First-principles data

r2SCAN+rVV10 predicts that S_Te (site 4 of 4) in Mo3VSe4Te4 (space group P3m1) (with 25% sulfur) has a net spin moment of the cell of 0.981 μB and a largest spin moment on one atom of 1.058 μB.
r²SCAN predicts that Hf2Cu2SnSiAs2 (space group P-4m2) has a density of states within about 0.4 eV of the Fermi level of 0.176 states/eV per atom.